| Crystal | Space group | Theory | g(E_F) [per eV per atom] |
|---|---|---|---|
| CuPuZrS4 | Imma, no. 74 | r²SCAN | 0.21 |
| Sr2Pt4ZnAs3 | P-4m2 | r²SCAN | 0.43 |
| MoIr5 | P-62m, no. 189 | r²SCAN | 0.68 |
| La3Ir2Cu2Si4 | Immm, no. 71 | r²SCAN | 0.55 |
| Ba2PtAu3Sn4 | P-4m2, no. 115 | r²SCAN | 0.47 |
| Hf4CTe5 | C2/m, no. 12 | r²SCAN | 0.46 |
| Mg8Rh | I4/mmm, no. 139 | r²SCAN | 0.31 |
| Hf3Zr3AlSb2 | P-62m | r²SCAN | 0.31 |
| NiCuZn5 | P4/mmm, no. 123 | r²SCAN | 0.34 |
| CaCuAuGa2 | I-4m2, no. 119 | r²SCAN | 0.42 |
| Ti3MoIr2 | Cmmm | r²SCAN | 0.37 |
| NiZn3 | P63/mmc, no. 194 | r²SCAN | 0.37 |